Simulation summary

Crystal & Symmetry & System & Theory & Remark & Result \\
\hline
Co2PdNi & I-4m2 & (100) surface, 3.6 Å film & DFT-PBEsol & doubtful & spin polarization near the Fermi level -71.88 % \\
4H-ZnS & P63mc & Co substituting for Zn (site 2 of 2), 1 in 16 & DFT-PBEsol & - & total spin magnetic moment of the cell 3 Bohr magnetons; largest single-site spin moment (m_max) 2.174 Bohr magnetons \\
CuTi2Bi3 & P-4m2 & neutral Bi-on-Ti antisite, 24-atom cell & DFT (LDA) & - & N(E) within ~0.4 eV of EF 0.717 states/eV per atom \\
YFeSi & P4/nmm & Vac(Fe)^0 center, supercell size: 24 atoms & WC & - & N(E) within ~0.4 eV of EF 0.889 states/eV per atom \\
CsAgCl2 & P4/nmm & (100) surface, 9.9 Å film & DFT (LDA) & - & computed smallest direct gap 2.862 eV \\
GaI2 & C2 & - & r2SCAN+rVV10 & - & enthalpy of formation -0.73 eV per atom \\
Sc4Pd2AuGa (10-10) surface & R-3m & t_film = 6.7 Å & DFT-PBEsol & - & N(E) within ~0.2 eV of EF 0.682 states/eV per atom \\
CsLiTiF6 (11-20) surface & P312 & t_film = 10.6 Å & DFT-PBEsol & - & VBM depth below vacuum 6.81 eV \\